First-principles data

[HSEsol] monoclinic GaInO4Zn (P2/m), zinc on the indium site (Zn_In), ordered cation distribution, stable (not metastable) configuration for each charge state (remark: not checked against measurements): relaxation volume in charge state 0 = -5.0 Å3